Computed values

[r²SCAN] Ni3Ga (P6_3/mmc): average QTAIM atomic volume of Ni = 11.1 Å^3, average QTAIM atomic volume of Ga = 11.1 Å^3
[r²SCAN] ordered W0.5Mo0.5 (P-1): average QTAIM atomic volume of W = 16.4 Å^3, average QTAIM atomic volume of Mo = 15.2 Å^3
[r²SCAN] NiRu5Al6 (Immm): average QTAIM atomic volume of Ni = 15.4 Å^3, average QTAIM atomic volume of Ru = 22.1 Å^3, average QTAIM atomic volume of Al = 5.1 Å^3
[r²SCAN] Mg3Au6In (P2_1/m): average QTAIM atomic volume of Mg = 5.7 Å^3, average QTAIM atomic volume of Au = 24.2 Å^3, average QTAIM atomic volume of In = 17.2 Å^3
[r²SCAN+rVV10] C12H8F6O3 (P-1): average QTAIM atomic volume of C = 8.0 Å^3, average QTAIM atomic volume of H = 5.4 Å^3, average QTAIM atomic volume of O = 14.0 Å^3, average QTAIM atomic volume of F = 15.0 Å^3
[r²SCAN] SmAsO4 (I41/a): average QTAIM atomic volume of Sm = 14.6 Å^3, average QTAIM atomic volume of As = 6.9 Å^3, average QTAIM atomic volume of O = 13.0 Å^3
[r²SCAN] monoclinic silicon pyrophosphate: average QTAIM atomic volume of Si = 2.4 Å^3, average QTAIM atomic volume of P = 2.7 Å^3, average QTAIM atomic volume of O = 14.5 Å^3
[r²SCAN+U] Ca2CrVO6 (P2_1/c): average QTAIM atomic volume of Ca = 11.0 Å^3, average QTAIM atomic volume of Cr = 7.3 Å^3, average QTAIM atomic volume of V = 6.1 Å^3, average QTAIM atomic volume of O = 11.8 Å^3